DFT results

Task: estimate the r²SCAN+rVV10 result for glassy SnO₂–MgO–WO₃ (56 mol% SnO₂, 24 mol% MgO, 20 mol% WO₃) (remark: a learned potential made the glass).
Answer: density 5.994 g/cm³, Young's modulus 96.9 GPa, mean coordination of the cations 5.52, mean bond length 2.014 Å and formation energy -2.08 eV/atom

Q: What does r²SCAN+rVV10 give for glassy HfO₂–ZrO₂–La₂O₃ (67.8 mol% HfO₂, 23 mol% ZrO₂, 9.3 mol% La₂O₃) (remark: a learned potential made the glass)?
A: The density is 8.039 g/cm³, the Young's modulus is 134 GPa, the mean coordination of the cations is 6.57, the mean bond length is 2.193 Å and the formation energy is -3.73 eV/atom.

Q: What does r²SCAN+D3 give for glassy Ge₂₉Si₁₀Te₉.₂Se₅₁.₉ (at.%) (remark: a learned potential made the glass)?
A: The formation energy is -0.200 eV/atom.

Task: estimate the r²SCAN with HSE06's shift result for glassy Ta₂O₅–HfO₂–Al₂O₃ (39.1 mol% Ta₂O₅, 43.8 mol% HfO₂, 17.2 mol% Al₂O₃) (remark: a learned potential made the glass).
Answer: calculated Tauc gap 4.86 eV and refractive index at 633 nm 2.025

Q: What does r²SCAN with HSE06's shift give for glassy HfO₂–TiO₂–Al₂O₃–ZrO₂ (74.3 mol% HfO₂, 14.7 mol% TiO₂, 4.7 mol% Al₂O₃, 6.3 mol% ZrO₂) (remark: a learned potential made the glass)?
A: The calculated Tauc gap is 4.24 eV and the refractive index at 633 nm is 2.125.

Q: What does r²SCAN+rVV10 give for glassy SiO₂–MgO–Al₂O₃ (80.2 mol% SiO₂, 15.6 mol% MgO, 4.2 mol% Al₂O₃) (remark: a learned potential made the glass)?
A: The density is 2.387 g/cm³, the Young's modulus is 69.5 GPa, the mean coordination of the cations is 4.06, the mean bond length is 1.694 Å and the formation energy is -2.97 eV/atom.

Q: What does r²SCAN with HSE06's shift give for glassy In₂O₃-SnO₂-Ga₂O₃ (molar ratio 48.1:47.3:4.6) (remark: a learned potential made the glass)?
A: The refractive index at 633 nm is 2.116.

Task: estimate the r²SCAN with HSE06's shift result for glassy Ge₈Se₉S₈₃ (at.%) (remark: a learned potential made the glass).
Answer: refractive index at 1550 nm 2.104